According to PBEsol on r2SCAN+rVV10 geometries, an isolated slab with 5 metal-atom layers built from bulk ferroelectric Pca21 HfO2 in the (111) orientation (P ∥ c, 4 × (O → 2 F) per face, 45 Å² cell) (remark: not checked against measurements; includes the effect of the field from its faces' net charge) has an excess energy per surface area (mean of both faces, relative to the crystal and free HF and H2O at 0 K) of -0.872 J/m² and an energy relative to the bulk monoclinic (P21/c) phase and free HF and H2O at 0 K of -184.4 meV per cation.
At the one-shot HSE06 on r2SCAN+rVV10 orbitals and geometries level, a free-standing (011) film of 3 cation layers cut from antipolar orthorhombic (Pbca) ZrO2 (indexed on a 10.1 × 5.3 × 5.1 Å cell, bare) (remark: not checked against measurements; the film left that phase as it relaxed, and what it became depends on the search) shows an excess energy per surface area (mean of both faces, relative to the crystal) of 1.168 J/m² and an energy relative to the bulk monoclinic (P21/c) phase of 949.9 meV per cation.